Simulation summary

r2SCAN+rVV10 predicts that Br4Cl2GeK2 [I4/mmm] has a formation energy per atom of -1.36 eV per atom.
r2SCAN gives Hf4CoGa [P4/mcc] a formation energy per atom of -0.32 eV per atom.
r2SCAN gives Mg15SnNb32O96 [C2] a formation energy per atom of -2.96 eV per atom.
HSE06+D3 predicts that CsGaS2-mC16 has a formation energy per atom of -1.24 eV per atom.